DFT-PBE gives Ta₂O₅ (I4/mmm) (remark: doubtful: it includes the strain energy of another functional's geometry) a formation energy per atom of -2.69 eV per atom. When Ta2O5 (phase not stated) is measured, the formation enthalpy is -489 kcal/mol (298 K).
PET-OMat-S (machine-learned potential) gives AuSb2GaTe5 (P-3m1) (P-3m1 order with 33% unlike pairs) (remark: doubtful: it includes the strain energy of another functional's geometry) a formation energy per atom of -0.11 eV per atom.